Relaxed structures from a DFT study of an adlayer of CH3O on Al-terminated Ni2Al3(10-11)

They can include metastable forms and reference structures, such as a clean host or a free molecule. Learned potentials proposed many of the starting structures, and made any amorphous part.

A slab (Al60C13H39Ni30O13), relaxed in rev-vdW-DF2 with the first 50 atoms held:
155
Lattice="11.7163 0 0 -5.5533 10.3166 0 0 0 25" pbc="T T F"
Al 5.361 1.13 6
Al 1.908 3.193 6
Al -1.546 5.256 6
Al 6.716 7.32 6
Al 3.262 9.383 6
Al 2.685 0.572 6.107
Al 8.154 1.882 6.054
Al -0.769 2.635 6.107
Al 4.7 3.946 6.054
Al 7.493 4.698 6.107
Al 1.246 6.009 6.054
Al 4.039 6.762 6.107
Al -2.208 8.072 6.054
Al 0.585 8.825 6.107
Al 6.055 10.136 6.054
Ni 9.837 0.777 7.418
Ni 6.383 2.841 7.418
Ni 2.929 4.904 7.418
Ni -0.524 6.967 7.418
Ni -3.978 9.031 7.418
Ni 7.162 0.221 7.528
Ni 3.708 2.284 7.528
Ni 0.254 4.348 7.528
Ni -3.2 6.411 7.528
Ni 5.063 8.474 7.528
Al 2.598 0.427 8.839
Al -0.856 2.49 8.839
Al 7.407 4.553 8.839
Al 3.953 6.617 8.839
Al 0.499 8.68 8.839
Al 5.391 1.179 8.892
Al 8.184 1.932 8.946
Al 1.937 3.243 8.892
Al 4.73 3.995 8.946
Al -1.517 5.306 8.892
Al 1.276 6.059 8.946
Al 6.746 7.369 8.892
Al -2.178 8.122 8.946
Al 3.292 9.433 8.892
Al 6.085 10.185 8.946
Ni 7.074 0.074 10.257
Ni 3.62 2.138 10.257
Ni 0.166 4.201 10.257
Ni -3.287 6.264 10.257
Ni 4.975 8.328 10.257
Ni 0.945 1.582 10.366
Ni 9.207 3.645 10.366
Ni 5.753 5.708 10.366
Ni 2.299 7.771 10.366
Ni -1.155 9.835 10.366
Al 6.805 7.442 11.631
Al -2.265 8.003 11.631
Al 6.029 10.05 11.626
Al 5.476 1.243 11.688
Al 8.114 1.82 11.678
Al -0.812 2.533 11.705
Al 1.958 3.324 11.736
Al 4.676 3.859 11.679
Al 0.53 8.718 11.738
Al 3.324 9.537 11.654
Al 2.647 0.538 11.774
Al 7.477 4.643 11.832
Al -1.479 5.362 11.779
Al 1.184 5.91 11.772
Al 3.969 6.683 11.811
Ni -1.244 9.725 13.019
Ni 9.912 0.873 13.134
Ni 0.862 1.386 13.165
Ni 6.512 2.9 13.232
Ni 9.206 3.479 13.197
Ni 3.007 4.943 13.247
Ni 5.657 5.548 13.165
Ni -0.546 7.101 13.242
Ni -3.938 9.14 13.19
Ni 2.118 7.605 13.263
Al 5.06 1.298 14.249
Al 6.55 7.391 14.169
Al 3.385 9.253 14.234
Al 2.396 2.765 14.319
Al -1.77 5.355 14.51
Al -2.261 8.116 14.468
Al 5.858 9.92 14.452
Al 8.175 1.673 14.61
Al -0.706 2.522 14.562
Al 4.727 3.887 14.584
Al 0.423 8.999 14.652
Al 3.856 6.607 14.918
Al 7.304 4.17 15.047
Al 0.918 6.391 15.021
Al 2.136 0.108 15.174
O 8.247 0.018 15.629
O 5.572 0.239 15.698
O -0.371 5.282 15.804
O 8.473 5.363 15.784
O 2.455 1.721 15.998
O 7.94 2.735 16.138
O 2.356 5.939 16.051
O -5.03 10.149 16.134
O 5.742 4.321 16.194
O 0.563 7.891 16.18
O -2.447 9.121 16.155
O -0.703 2.59 16.324
O 4.722 7.184 16.429
H 1.552 4.094 16.545
H -3.427 7.297 16.49
H 9.937 0.763 16.607
H 3.316 4.235 16.652
H 6.855 6.291 16.704
C 7.955 6.29 16.74
H 4.113 9.317 16.733
C 3.624 10.298 16.731
C 2.377 4.768 16.824
H 6.071 1.778 16.949
C 5.952 0.695 16.993
H 4.106 2.332 17.083
C 3.095 1.944 17.246
C -0.728 5.388 17.186
H 6.898 0.258 17.296
H 2.273 8.356 17.285
H 6.688 8.453 17.345
H 0.767 1.65 17.425
H -1.434 4.591 17.432
H -1.184 6.365 17.39
C 1.241 8.025 17.431
C -5.104 9.546 17.415
C -0.092 2.308 17.542
C 8.335 2.846 17.5
H -1.152 8.227 17.479
C -2.063 8.828 17.499
H 9.375 2.557 17.615
C 5.621 4.211 17.611
H 8.653 0.129 17.689
H 5.191 0.434 17.736
H 3.155 1.013 17.816
H 8.228 3.885 17.838
H 0.162 5.287 17.82
H 8.301 6.029 17.756
C 4.489 7.125 17.809
H 2.526 2.657 17.856
H 4.627 4.524 17.943
H 2.296 5 17.906
H 5.664 9.793 17.909
H 5.793 3.188 17.971
H 1.268 7.059 17.951
H -2.847 8.277 18.039
H 7.705 2.213 18.148
H 0.238 3.226 18.063
H 6.351 4.861 18.109
H 3.695 6.418 18.095
H 0.716 8.742 18.077
H -1.861 9.738 18.072
H -4.3 9.933 18.058
H -0.794 1.8 18.24
H 4.192 8.109 18.227
H 5.407 6.831 18.354

A slab (Al60C14H42Ni30O14), relaxed in rev-vdW-DF2 with the first 50 atoms held:
160
Lattice="11.7163 0 0 -5.5533 10.3166 0 0 0 25" pbc="T T F"
Al 5.361 1.13 6
Al 1.908 3.193 6
Al -1.546 5.256 6
Al 6.716 7.32 6
Al 3.262 9.383 6
Al 2.685 0.572 6.107
Al 8.154 1.882 6.054
Al -0.769 2.635 6.107
Al 4.7 3.946 6.054
Al 7.493 4.698 6.107
Al 1.246 6.009 6.054
Al 4.039 6.762 6.107
Al -2.208 8.072 6.054
Al 0.585 8.825 6.107
Al 6.055 10.136 6.054
Ni 9.837 0.777 7.418
Ni 6.383 2.841 7.418
Ni 2.929 4.904 7.418
Ni -0.524 6.967 7.418
Ni -3.978 9.031 7.418
Ni 7.162 0.221 7.528
Ni 3.708 2.284 7.528
Ni 0.254 4.348 7.528
Ni -3.2 6.411 7.528
Ni 5.063 8.474 7.528
Al 2.598 0.427 8.839
Al -0.856 2.49 8.839
Al 7.407 4.553 8.839
Al 3.953 6.617 8.839
Al 0.499 8.68 8.839
Al 5.391 1.179 8.892
Al 8.184 1.932 8.946
Al 1.937 3.243 8.892
Al 4.73 3.995 8.946
Al -1.517 5.306 8.892
Al 1.276 6.059 8.946
Al 6.746 7.369 8.892
Al -2.178 8.122 8.946
Al 3.292 9.433 8.892
Al 6.085 10.185 8.946
Ni 7.074 0.074 10.257
Ni 3.62 2.138 10.257
Ni 0.166 4.201 10.257
Ni -3.287 6.264 10.257
Ni 4.975 8.328 10.257
Ni 0.945 1.582 10.366
Ni 9.207 3.645 10.366
Ni 5.753 5.708 10.366
Ni 2.299 7.771 10.366
Ni -1.155 9.835 10.366
Al 2.579 0.422 11.632
Al -1.467 5.462 11.632
Al -2.28 8.034 11.646
Al 3.355 9.541 11.584
Al 5.999 10.035 11.615
Al 5.466 1.27 11.691
Al 8.133 1.826 11.731
Al -0.833 2.56 11.726
Al 4.66 3.842 11.715
Al 6.769 7.388 11.719
Al 1.97 3.263 11.782
Al 7.441 4.6 11.794
Al 1.197 5.886 11.774
Al 3.975 6.601 11.769
Al 0.575 8.758 11.779
Ni 0.815 1.407 13.064
Ni 2.235 7.568 13.119
Ni -1.216 9.781 13.106
Ni 9.957 0.84 13.153
Ni 5.663 5.498 13.216
Ni -4.075 9.066 13.197
Ni 9.207 3.581 13.256
Ni 3.007 4.843 13.292
Ni -0.516 7.272 13.307
Ni 6.529 2.949 13.445
Al 3.22 9.384 14.096
Al -1.166 5.254 14.193
Al 2.592 0.455 14.255
Al 5.272 1.29 14.331
Al 6.429 7.359 14.348
Al -2.514 7.88 14.443
Al 1.923 3.115 14.472
Al 8.286 1.76 14.687
Al -0.828 2.438 14.676
Al 3.776 6.58 14.664
Al 6.049 10.08 14.674
Al 4.733 3.989 14.847
Al 7.583 4.634 14.837
Al 1.062 6.744 15.071
O 7.998 6.624 15.338
Al -0.351 9.111 15.259
O 3.074 1.809 15.424
O 7.941 0.027 15.487
O 0.577 2.922 15.8
O -0.136 5.431 15.788
O 5.058 7.435 15.768
O 5.41 0.492 16.009
O 9.58 2.125 16.042
O 2.546 6.397 16.131
O -1.993 8.804 16.151
O 0.62 8.086 16.415
H 2.938 8.656 16.493
H 4.198 9.933 16.453
O -5.36 10.208 16.469
O 4.737 4.055 16.64
O 7.707 4.206 16.58
C 3.122 9.732 16.556
H -1.401 6.762 16.729
C 7.707 6.965 16.708
H -4.245 8.034 16.744
C 2.846 1.546 16.819
H 6.361 2.133 16.823
H -1.916 5.048 16.769
C -1.055 5.732 16.835
H 1.895 1.021 16.928
H 2.578 4.498 16.887
H 6.86 6.371 17.013
C 6.013 1.131 17.125
H 3.656 0.932 17.189
C 0.4 3.056 17.209
C 2.37 5.519 17.223
C 4.907 7.251 17.181
C 9.385 2.096 17.45
H 2.835 2.487 17.359
H -0.44 3.706 17.429
H 4.976 6.184 17.41
H -3.17 6.729 17.357
H 6.849 0.548 17.508
H 3.929 7.613 17.51
H 2.791 10.08 17.542
H 0.201 2.074 17.634
H 1.345 5.58 17.598
C -2.061 8.934 17.57
H 8.341 1.864 17.672
H 1.283 3.47 17.694
H 5.667 7.795 17.734
H -0.581 5.616 17.825
C 0.873 8.126 17.818
C 6.265 10.01 17.84
H 5.282 1.244 17.94
H 10.021 1.34 17.921
H 9.606 3.063 17.907
H -3.033 9.334 17.873
H -1.286 9.624 17.922
C 4.687 3.888 18.016
C 7.644 4.404 17.953
H 3.05 5.772 18.047
H 1.906 7.824 18.031
H -1.901 7.978 18.093
H -4.892 9.12 18.191
H 0.723 9.136 18.215
H 5.227 9.877 18.202
H 6.86 5.108 18.274
H 0.534 0.538 18.416
H 5.398 3.137 18.386
H 3.688 3.585 18.39
H 8.596 4.797 18.375
H 0.202 7.445 18.361
H 7.44 3.46 18.491
H 4.921 4.821 18.564

A slab (Al60C14H42Ni30O14), relaxed in rev-vdW-DF2 with the first 50 atoms held:
160
Lattice="11.7163 0 0 -5.5533 10.3166 0 0 0 25" pbc="T T F"
Al 5.361 1.13 6
Al 1.908 3.193 6
Al -1.546 5.256 6
Al 6.716 7.32 6
Al 3.262 9.383 6
Al 2.685 0.572 6.107
Al 8.154 1.882 6.054
Al -0.769 2.635 6.107
Al 4.7 3.946 6.054
Al 7.493 4.698 6.107
Al 1.246 6.009 6.054
Al 4.039 6.762 6.107
Al -2.208 8.072 6.054
Al 0.585 8.825 6.107
Al 6.055 10.136 6.054
Ni 9.837 0.777 7.418
Ni 6.383 2.841 7.418
Ni 2.929 4.904 7.418
Ni -0.524 6.967 7.418
Ni -3.978 9.031 7.418
Ni 7.162 0.221 7.528
Ni 3.708 2.284 7.528
Ni 0.254 4.348 7.528
Ni -3.2 6.411 7.528
Ni 5.063 8.474 7.528
Al 2.598 0.427 8.839
Al -0.856 2.49 8.839
Al 7.407 4.553 8.839
Al 3.953 6.617 8.839
Al 0.499 8.68 8.839
Al 5.391 1.179 8.892
Al 8.184 1.932 8.946
Al 1.937 3.243 8.892
Al 4.73 3.995 8.946
Al -1.517 5.306 8.892
Al 1.276 6.059 8.946
Al 6.746 7.369 8.892
Al -2.178 8.122 8.946
Al 3.292 9.433 8.892
Al 6.085 10.185 8.946
Ni 7.074 0.074 10.257
Ni 3.62 2.138 10.257
Ni 0.166 4.201 10.257
Ni -3.287 6.264 10.257
Ni 4.975 8.328 10.257
Ni 0.945 1.582 10.366
Ni 9.207 3.645 10.366
Ni 5.753 5.708 10.366
Ni 2.299 7.771 10.366
Ni -1.155 9.835 10.366
Al 2.576 0.399 11.626
Al 3.362 9.548 11.619
Al 5.992 10.031 11.646
Al 5.431 1.253 11.688
Al -0.845 2.54 11.697
Al 1.977 3.322 11.686
Al 4.65 3.84 11.684
Al 1.193 5.951 11.715
Al 3.983 6.617 11.711
Al 6.766 7.391 11.743
Al -2.253 7.978 11.663
Al 8.111 1.811 11.758
Al 7.422 4.568 11.762
Al -1.475 5.38 11.806
Al 0.559 8.764 11.827
Ni 0.834 1.423 13.049
Ni 2.335 7.691 13.043
Ni 5.628 5.52 13.144
Ni -1.276 9.698 13.076
Ni 9.964 0.888 13.172
Ni 6.413 2.87 13.304
Ni 9.191 3.57 13.256
Ni 2.991 4.971 13.265
Ni -4.091 9.072 13.272
Ni -0.462 7.197 13.543
Al 2.636 0.526 14.24
Al 3.15 9.561 14.179
Al 5.376 1.07 14.304
Al 2.004 3.144 14.27
Al 6.561 7.29 14.395
Al -2.464 8.038 14.473
Al -0.716 2.583 14.567
Al 7.447 4.54 14.614
Al -1.462 5.343 14.609
Al 1.355 6.23 14.605
Al 3.879 6.713 14.649
Al 4.699 3.954 14.737
Al 6.05 10.147 14.742
Al 8.392 2.033 15
O 3.05 1.927 15.418
O 7.734 6.209 15.453
O 7.955 0.286 15.602
O 0.708 3.304 15.563
O 5.193 7.496 15.689
Al -0.184 8.684 15.654
O 5.232 0.237 15.948
O 10.019 2.071 16.061
O 2.54 6.627 16.055
O 7.608 3.325 16.159
O -1.915 8.225 16.229
O -1.556 5.097 16.386
O 4.645 4.29 16.508
H 0.679 5.105 16.541
O -5.28 10.118 16.521
C 1.137 4.12 16.641
H 2.228 4.228 16.591
H 4.125 10.053 16.631
H 1.565 1.642 16.833
C 2.654 1.667 16.778
H 5.846 1.978 16.828
C 3.039 10.104 16.796
C 7.554 6.129 16.876
H 2.602 9.124 17.013
H 3.035 0.693 17.068
C 5.635 0.945 17.122
H 6.576 5.687 17.087
C 5.121 7.592 17.114
O 0.625 8.424 17.205
H -3.446 9.187 17.188
H 8.341 5.501 17.263
H -0.445 6.585 17.344
H 7.623 7.125 17.307
C 10.447 2.34 17.389
H 3.061 2.431 17.436
H 4.336 8.286 17.404
C -2.467 8.766 17.42
H -0.223 2.053 17.478
C 2.465 6.503 17.473
H 4.913 6.608 17.539
H 6.06 7.958 17.5
H 6.517 0.49 17.57
H 8.406 0.457 17.646
C 7.714 3.324 17.585
H -1.36 3.402 17.608
H 0.849 3.7 17.613
C -1.137 5.759 17.551
H 3.162 5.746 17.823
H 1.456 6.233 17.792
H -1.812 9.545 17.825
H 4.832 0.937 17.872
H 8.625 3.819 17.928
C 4.591 4.044 17.88
C -5.356 10.16 17.913
H 7.725 2.292 17.96
H 6.861 3.833 18.032
H 2.704 7.448 17.969
H 9.868 1.76 18.119
H -1.983 6.184 18.116
H 5.034 3.083 18.179
H -2.547 7.992 18.198
H 0.746 0.707 18.339
H 3.555 4.037 18.275
H -0.643 5.058 18.255
H 5.327 10.214 18.298
H -4.898 9.273 18.392
H 5.124 4.831 18.454
C 0.533 8.543 18.585
H -0.203 9.293 18.93
H 1.51 8.843 19.024
H 0.253 7.582 19.068

A slab (Al60C14H42Ni30O14), relaxed in rev-vdW-DF2 with the first 50 atoms held:
160
Lattice="11.7163 0 0 -5.5533 10.3166 0 0 0 25" pbc="T T F"
Al 5.361 1.13 6
Al 1.908 3.193 6
Al -1.546 5.256 6
Al 6.716 7.32 6
Al 3.262 9.383 6
Al 2.685 0.572 6.107
Al 8.154 1.882 6.054
Al -0.769 2.635 6.107
Al 4.7 3.946 6.054
Al 7.493 4.698 6.107
Al 1.246 6.009 6.054
Al 4.039 6.762 6.107
Al -2.208 8.072 6.054
Al 0.585 8.825 6.107
Al 6.055 10.136 6.054
Ni 9.837 0.777 7.418
Ni 6.383 2.841 7.418
Ni 2.929 4.904 7.418
Ni -0.524 6.967 7.418
Ni -3.978 9.031 7.418
Ni 7.162 0.221 7.528
Ni 3.708 2.284 7.528
Ni 0.254 4.348 7.528
Ni -3.2 6.411 7.528
Ni 5.063 8.474 7.528
Al 2.598 0.427 8.839
Al -0.856 2.49 8.839
Al 7.407 4.553 8.839
Al 3.953 6.617 8.839
Al 0.499 8.68 8.839
Al 5.391 1.179 8.892
Al 8.184 1.932 8.946
Al 1.937 3.243 8.892
Al 4.73 3.995 8.946
Al -1.517 5.306 8.892
Al 1.276 6.059 8.946
Al 6.746 7.369 8.892
Al -2.178 8.122 8.946
Al 3.292 9.433 8.892
Al 6.085 10.185 8.946
Ni 7.074 0.074 10.257
Ni 3.62 2.138 10.257
Ni 0.166 4.201 10.257
Ni -3.287 6.264 10.257
Ni 4.975 8.328 10.257
Ni 0.945 1.582 10.366
Ni 9.207 3.645 10.366
Ni 5.753 5.708 10.366
Ni 2.299 7.771 10.366
Ni -1.155 9.835 10.366
Al 2.569 0.387 11.613
Al 3.358 9.562 11.571
Al 5.991 10.051 11.621
Al 5.437 1.25 11.708
Al 8.114 1.836 11.727
Al -0.847 2.576 11.726
Al 4.653 3.826 11.711
Al 1.199 5.921 11.673
Al 4.001 6.582 11.708
Al 6.783 7.413 11.706
Al -2.251 7.986 11.697
Al 1.974 3.271 11.754
Al 7.42 4.594 11.794
Al -1.481 5.4 11.821
Al 0.554 8.755 11.828
Ni 2.334 7.622 12.963
Ni 9.949 0.87 13.141
Ni 0.799 1.45 13.055
Ni -1.249 9.718 13.143
Ni 5.629 5.49 13.214
Ni -4.074 9.111 13.22
Ni 9.165 3.622 13.269
Ni 2.967 4.905 13.257
Ni 6.468 2.896 13.406
Ni -0.507 7.225 13.532
Al 3.236 9.406 14.079
Al 2.617 0.575 14.206
Al 5.343 1.146 14.344
Al 6.459 7.371 14.323
Al 1.841 3.204 14.424
Al 1.299 6.166 14.495
Al 3.846 6.659 14.613
Al -2.512 8.03 14.556
Al 8.241 1.755 14.671
Al -0.9 2.504 14.661
Al -1.394 5.325 14.657
Al 6.045 10.134 14.665
Al 4.678 3.949 14.812
Al 7.482 4.613 14.79
O 7.969 6.614 15.274
O 3.005 1.962 15.387
O 2.326 10.313 15.439
Al -0.159 8.854 15.589
O 0.466 3.241 15.713
O 5.089 7.513 15.735
O 2.455 6.562 15.928
O 5.338 0.408 16.02
O 9.53 2.091 16.012
O -1.903 8.578 16.251
O -1.61 5.145 16.433
H 4.14 9.859 16.378
O -5.437 10.308 16.447
O 7.277 4.08 16.478
C 3.059 9.727 16.539
O 4.401 4.169 16.553
H 2.773 8.674 16.573
C 7.694 6.912 16.66
H -4.271 7.977 16.735
H 1.847 1.02 16.822
C 2.782 1.585 16.763
H 6.299 2.053 16.84
H 2.366 4.766 16.909
H 6.852 6.307 16.96
H 3.609 0.962 17.075
C 5.935 1.058 17.143
C 0.349 3.134 17.14
C 2.172 5.822 17.107
C 4.897 7.275 17.141
O 0.669 8.365 17.06
H 4.876 6.197 17.315
H -3.159 6.668 17.26
H -0.718 6.801 17.323
H 0.31 2.084 17.419
C 9.323 2.153 17.419
H 2.734 2.474 17.382
H -0.57 3.626 17.424
H 1.13 5.987 17.373
H 6.746 0.453 17.544
H 3.946 7.706 17.462
H 2.796 10.187 17.496
H 1.191 3.618 17.641
C -1.158 5.83 17.571
C -2.178 8.948 17.602
H 8.295 1.866 17.652
H 5.687 7.733 17.732
H -3.143 9.454 17.672
H 9.472 3.171 17.779
C 7.395 4.312 17.848
C 6.169 10.065 17.812
H 5.193 1.181 17.948
H 10.008 1.478 17.943
C 4.416 3.963 17.929
H 2.8 6.141 17.949
H -1.398 9.626 17.964
H 8.4 4.651 18.135
H -0.408 5.253 18.14
H 6.759 9.191 18.145
H 5.13 9.885 18.143
H 5.03 3.108 18.236
H 6.685 5.064 18.229
H 3.4 3.801 18.344
H -1.976 5.987 18.303
H -2.179 8.073 18.266
H 0.387 0.601 18.413
H 7.184 3.389 18.419
C 0.876 8.389 18.428
H 4.799 4.842 18.48
H 1.959 8.36 18.676
H 0.418 7.513 18.932
H 0.461 9.289 18.928

A slab (Al60C14H42Ni30O14), relaxed in rev-vdW-DF2 with the first 50 atoms held:
160
Lattice="11.7163 0 0 -5.5533 10.3166 0 0 0 25" pbc="T T F"
Al 5.361 1.13 6
Al 1.908 3.193 6
Al -1.546 5.256 6
Al 6.716 7.32 6
Al 3.262 9.383 6
Al 2.685 0.572 6.107
Al 8.154 1.882 6.054
Al -0.769 2.635 6.107
Al 4.7 3.946 6.054
Al 7.493 4.698 6.107
Al 1.246 6.009 6.054
Al 4.039 6.762 6.107
Al -2.208 8.072 6.054
Al 0.585 8.825 6.107
Al 6.055 10.136 6.054
Ni 9.837 0.777 7.418
Ni 6.383 2.841 7.418
Ni 2.929 4.904 7.418
Ni -0.524 6.967 7.418
Ni -3.978 9.031 7.418
Ni 7.162 0.221 7.528
Ni 3.708 2.284 7.528
Ni 0.254 4.348 7.528
Ni -3.2 6.411 7.528
Ni 5.063 8.474 7.528
Al 2.598 0.427 8.839
Al -0.856 2.49 8.839
Al 7.407 4.553 8.839
Al 3.953 6.617 8.839
Al 0.499 8.68 8.839
Al 5.391 1.179 8.892
Al 8.184 1.932 8.946
Al 1.937 3.243 8.892
Al 4.73 3.995 8.946
Al -1.517 5.306 8.892
Al 1.276 6.059 8.946
Al 6.746 7.369 8.892
Al -2.178 8.122 8.946
Al 3.292 9.433 8.892
Al 6.085 10.185 8.946
Ni 7.074 0.074 10.257
Ni 3.62 2.138 10.257
Ni 0.166 4.201 10.257
Ni -3.287 6.264 10.257
Ni 4.975 8.328 10.257
Ni 0.945 1.582 10.366
Ni 9.207 3.645 10.366
Ni 5.753 5.708 10.366
Ni 2.299 7.771 10.366
Ni -1.155 9.835 10.366
Al 8.157 1.773 11.62
Al 4.68 3.888 11.643
Al 3.381 9.515 11.629
Al 2.598 0.427 11.678
Al 5.39 1.21 11.729
Al 2.027 3.337 11.667
Al 7.415 4.598 11.709
Al 1.147 5.911 11.692
Al 3.95 6.707 11.743
Al 6.819 7.471 11.696
Al -2.228 7.96 11.696
Al -0.796 2.578 11.819
Al -1.52 5.322 11.804
Al 0.499 8.707 11.757
Al 6.027 10.06 11.766
Ni 6.448 2.81 13.073
Ni 9.05 3.449 13.129
Ni 2.12 7.609 13.056
Ni 0.889 1.482 13.241
Ni 5.629 5.755 13.181
Ni -3.841 9.141 13.237
Ni -1.221 9.674 13.186
Ni 9.99 0.89 13.306
Ni 3.012 5.057 13.26
Ni -0.548 6.977 13.353
Al 3.188 9.403 14.131
Al 1.681 3.406 14.254
Al 2.835 0.727 14.39
Al 4.668 3.739 14.352
Al 7.266 4.529 14.426
Al 6.598 7.622 14.368
Al 5.554 0.952 14.458
Al 8.021 1.64 14.476
Al -1.706 5.19 14.496
Al 1.223 6.059 14.712
Al -2.171 8.068 14.764
Al 0.557 8.652 14.76
Al 3.997 6.475 14.968
Al 0.353 0.094 15.164
Al 10.362 2.341 15.211
O 4.064 2.128 15.286
O 3.88 8.297 15.448
O 8.337 5.436 15.56
O 5.923 4.158 15.754
O 1.427 4.487 15.766
O -1.139 4.035 15.941
O 2.028 0.49 16.046
O 6.408 8.734 15.993
O 0.142 10.108 16.005
O 1.146 7.357 16.084
O 8.695 2.119 16.22
O -0.5 1.202 16.477
H 6.605 6.049 16.487
H -3.739 7.202 16.518
H 2.475 9.353 16.521
C 3.613 2.626 16.579
H 3.765 3.712 16.613
C 7.692 6.159 16.597
O -1.77 7.845 16.558
H 2.555 2.401 16.664
H 6.3 2.4 16.739
O 3.905 5.91 16.685
C 3.478 8.924 16.657
C 6.269 3.481 16.937
H 4.165 9.75 16.856
H -1.959 10.001 17.086
C 1.27 4.238 17.156
C -1.624 4.439 17.22
C 2.583 0.039 17.267
H 0.925 3.215 17.312
H 7.265 3.791 17.262
H 9.038 4.184 17.332
H -1.507 5.521 17.296
C 6.099 8.397 17.344
H 4.154 2.133 17.387
H 5.333 7.629 17.362
C 0.324 10.278 17.404
C 1.163 7.222 17.5
H 3.454 8.221 17.492
C 8.576 1.737 17.58
H 0.556 4.926 17.595
H 7.979 5.786 17.593
H 5.483 0.93 17.735
H 2.228 4.381 17.668
H -3.572 9.547 17.678
H 1.379 10.233 17.694
H 8.905 0.708 17.758
H 5.563 3.684 17.751
H 1.988 6.566 17.785
C -0.248 1.314 17.881
H 7.544 1.814 17.932
H 0.22 6.805 17.867
C -1.978 7.772 17.937
H 6.979 8.008 17.874
H 5.749 9.264 17.905
H -0.207 9.496 17.95
H 2.618 0.847 18.02
H -1.063 3.969 18.037
C 4.29 5.805 18.014
H 1.314 8.188 17.988
H 0.802 1.122 18.112
H -0.499 2.312 18.249
H 9.175 2.39 18.225
H 5.386 5.782 18.162
H -3.036 7.741 18.243
H -1.527 6.869 18.386
H 10.851 0.606 18.456
H 3.899 4.874 18.481
H -1.545 8.622 18.494
H 3.906 6.637 18.648

A slab (Al60C15H45Ni30O15), relaxed in rev-vdW-DF2 with the first 50 atoms held:
165
Lattice="11.7163 0 0 -5.5533 10.3166 0 0 0 25" pbc="T T F"
Al 5.361 1.13 6
Al 1.908 3.193 6
Al -1.546 5.256 6
Al 6.716 7.32 6
Al 3.262 9.383 6
Al 2.685 0.572 6.107
Al 8.154 1.882 6.054
Al -0.769 2.635 6.107
Al 4.7 3.946 6.054
Al 7.493 4.698 6.107
Al 1.246 6.009 6.054
Al 4.039 6.762 6.107
Al -2.208 8.072 6.054
Al 0.585 8.825 6.107
Al 6.055 10.136 6.054
Ni 9.837 0.777 7.418
Ni 6.383 2.841 7.418
Ni 2.929 4.904 7.418
Ni -0.524 6.967 7.418
Ni -3.978 9.031 7.418
Ni 7.162 0.221 7.528
Ni 3.708 2.284 7.528
Ni 0.254 4.348 7.528
Ni -3.2 6.411 7.528
Ni 5.063 8.474 7.528
Al 2.598 0.427 8.839
Al -0.856 2.49 8.839
Al 7.407 4.553 8.839
Al 3.953 6.617 8.839
Al 0.499 8.68 8.839
Al 5.391 1.179 8.892
Al 8.184 1.932 8.946
Al 1.937 3.243 8.892
Al 4.73 3.995 8.946
Al -1.517 5.306 8.892
Al 1.276 6.059 8.946
Al 6.746 7.369 8.892
Al -2.178 8.122 8.946
Al 3.292 9.433 8.892
Al 6.085 10.185 8.946
Ni 7.074 0.074 10.257
Ni 3.62 2.138 10.257
Ni 0.166 4.201 10.257
Ni -3.287 6.264 10.257
Ni 4.975 8.328 10.257
Ni 0.945 1.582 10.366
Ni 9.207 3.645 10.366
Ni 5.753 5.708 10.366
Ni 2.299 7.771 10.366
Ni -1.155 9.835 10.366
Al 5.434 1.319 11.58
Al 6.827 7.475 11.615
Al 2.582 0.401 11.658
Al 8.137 1.789 11.7
Al 4.568 3.879 11.661
Al 7.423 4.58 11.687
Al -1.458 5.361 11.667
Al 1.194 5.965 11.701
Al 3.343 9.504 11.735
Al 5.986 10.08 11.684
Al -0.811 2.543 11.786
Al 1.937 3.268 11.778
Al 3.962 6.653 11.753
Al -2.227 7.976 11.784
Al 0.595 8.77 11.835
Ni 6.409 2.956 13.147
Ni 9.135 3.545 13.09
Ni 5.646 5.53 13.064
Ni -1.22 9.744 13.065
Ni 0.897 1.465 13.21
Ni -4.04 9.158 13.213
Ni 2.822 4.891 13.273
Ni 2.291 7.596 13.259
Ni 10.006 0.861 13.354
Ni -0.37 7.404 13.628
Al 5.666 0.979 14.064
Al 6.457 7.476 14.138
Al -1.748 5.641 14.168
Al 2.779 0.48 14.358
Al 3.565 9.278 14.377
Al 8.321 1.91 14.642
Al 1.964 3.081 14.612
Al 4.624 3.842 14.585
Al 7.342 4.496 14.597
Al 1.015 5.721 14.619
Al 4.011 6.446 14.574
Al -0.866 2.762 14.859
Al 6.153 10.291 14.892
O 8.375 5.995 14.989
O 6.989 0.869 15.427
Al 1.252 8.192 15.399
O -0.725 4.656 15.457
O 5.086 7.779 15.497
Al -1.395 8.581 15.624
O 3.524 2.736 15.734
O 0.721 2.646 15.993
O 4.475 5.259 15.99
H -3.871 7.702 16.018
O -2.252 10.219 16.042
O 9.456 2.343 16.122
H 6.698 6.295 16.056
C 7.748 6.611 16.093
O 2.799 8.918 16.053
H 6.069 2.493 16.292
O 1.285 6.554 16.34
H 5.168 0.923 16.372
C 6.138 1.417 16.446
O 7.181 4.043 16.355
O 0.166 9.052 16.616
O 11.378 0.13 16.688
H -2.348 4.65 16.732
C -1.336 5.06 16.711
H -1.378 6.152 16.734
C 5.36 7.763 16.908
H 2.741 4.826 17.021
H 8.142 6.266 17.042
H 1.796 0.816 17.069
C 3.767 2.621 17.149
H 6.288 8.295 17.09
H -3.807 9.365 17.069
C -3.151 10.232 17.137
H 3.953 10.226 17.066
C 3.674 5.381 17.153
O -1.965 7.852 17.193
C 3.008 9.711 17.212
H 7.773 0.124 17.325
H 3.413 6.429 17.317
H 5.465 6.74 17.266
H 3.872 1.577 17.439
C 0.705 2.98 17.375
H 4.687 3.146 17.41
H 6.528 1.235 17.454
C 9.224 2.311 17.528
H 1.065 4.003 17.54
H 4.558 8.244 17.457
H -0.767 4.704 17.566
H 8.174 2.091 17.729
H 2.964 3.058 17.734
C 6.941 4.334 17.691
C 1.101 6.555 17.749
H -0.301 2.882 17.781
H 6.215 5.153 17.83
H 1.346 2.301 17.946
H 9.839 1.549 18.01
H 9.439 3.274 18.004
H 0.055 6.745 18.007
C 0.048 9.336 18.013
C 11.526 0.011 18.073
H 4.199 5.014 18.051
H 3.031 9.077 18.116
H -2.62 10.196 18.099
H 6.535 3.451 18.23
H 7.857 4.629 18.244
H 1.402 5.6 18.203
H 1.726 7.338 18.207
H -0.675 10.147 18.167
C -2.512 7.614 18.432
H -5.047 9.533 18.401
H 1.005 9.652 18.438
H 0.166 0.937 18.547
H -3.622 7.687 18.455
H -0.297 8.472 18.578
H 5.016 10.077 18.569
H -2.263 6.591 18.801
H -2.151 8.322 19.209
